formula  case  functional  remark  per-cell infrared absorption intensity summed over x and y in the surface plane [km/mol]
AlN(10-10) fully covered with Al–OH and N–H groups (one adsorbate per top-layer Al or N)  band of the Al-O stretch of OH bonded to Al (2 modes per cell) at the reacting site after the step O-H* + MoO2Cl2 → O-MoO2Cl* + HCl, 0.9 nm² surface cell  PBEsol  not checked against measurements; the product may have lower forms; rough, from few k-points  160